## HfO2(-111) (monoclinic, hydroxylated, 2.3 terminal OH nm⁻² + 2.3 bridging OH nm⁻²), Mo atom (bonded to 4 N, and to 2 O of the surface) of intact adsorbed Mo(NtBu)2(NMe2)2, adsorption density 0.57 nm⁻²
r2SCAN ΔSCF on r2SCAN+rVV10 geometries results
remark: not checked against measurements; less sure for a transition metal in a compound
core-level Mo 3d5/2 binding-energy shift (relative to Mo bonded to 4 N in gaseous Mo(NtBu)2(NMe2)2): 0.20 eV
initial-state part of the Mo 3d5/2 shift (relative to Mo bonded to 4 N in gaseous Mo(NtBu)2(NMe2)2): 1.09 eV
final-state (screening) part of the Mo 3d5/2 shift (relative to Mo bonded to 4 N in gaseous Mo(NtBu)2(NMe2)2): -0.89 eV